Calculated properties

Formula; Space group; Case; Theory; Remark; Result
cubic carbon (C); Fd3̄m, cubic; substitutional Be atom (Be_{C}), charge +1, spin 3/2, about Td symmetry, nucleus: C with 4 C at 1.53 to 1.54 Å, 5.05 Å from the atom with the most spin, mean of 12 alike; r2SCAN on HSE06 geometries; -; net unpaired spin inside the atomic Voronoi polyhedron 0.010 electrons
amorphous InGaZnO₄ with a surface OH density of 6.9 nm⁻²; -; reaction O-H* + AlEt3 → O-AlEt2* + C2H6 (first ligand exchange), 1.16 nm² cell; r2SCAN+rVV10; "this method missed its lab check on barriers; one patch of a glass that a learned potential made"; "ΔE‡ relative to the adsorbed reactants 0.43 eV; energy of the activated complex with the isolated reactants taken as zero -1.69 eV; activation barrier for the reverse reaction, starting from the adsorbed products 2.01 eV"
α-gallium nitride; -; F–Ca defect pair (F_{N}–Ca_{Ga}), in its lowest form at each charge; HSE06 hybrid DFT; "it may have changed its form; a charge isn't stable at this strain; not checked against measurements"; E_form(ε_biax = +2%) − E_form(ε_biax = 0), (001) plane, q = -1, EF = EV -693 meV
isolated TiO₂(101) slab of 4 cation layers cleaved from bulk anatase (I41/amd); -; 2×1 cell, with 1 × (3 O replaced by 2 N) on each face per 39 Å² cell; PBEsol on r2SCAN+rVV10 geometries; not checked against measurements; "surface energy σ (mean of both faces, relative to the crystal and free NH3 and H2O at 0 K) 2.50 J/m2; ΔE_rxn for the bare film reacting with NH₃ to release H₂O, per 3 O exchanged for 2 N (negative = exothermic) 4.617 eV; abs. face-to-face vacuum-level offset 0.00 eV"